interstitial O near the interface of amorphous Al2O3 on amorphous InGa3Zn2O8 (0.9 Å into the amorphous InGa3Zn2O8 from interface 2, bonded to 1 Al + 1 Ga + 1 O at charge +2, bonded to 1 Ga + 1 In + 1 Zn at charge -2) was studied in TASK (remark: one site in one model; one charge is only metastable; the glass itself may hold the carrier; the same calculation in HSE06 missed its lab check), where its +2/+1 CTL referenced to the VBM of amorphous InGa3Zn2O8 equals -0.52 eV, its +2/0 CTL referenced to the VBM of amorphous InGa3Zn2O8 equals -0.29 eV and its +1/0 CTL referenced to the VBM of amorphous InGa3Zn2O8 equals -0.06 eV.
O vacancy near the amorphous HfO2/amorphous InGa3Zn2O8 interface (6.3 Å from interface 2 in a-InGa3Zn2O8, coordinated by 3 Ga and 1 Zn) was studied in DFT (r2SCAN) (remark: one site in one model; the glass itself may hold the carrier; a nearby site is lower; a lower state of another sort isn't counted; a lower structure may be missing; the same calculation in HSE06 missed its lab check), where its +2/0 CTL referenced to the VBM of amorphous InGa3Zn2O8 equals 1.31 eV.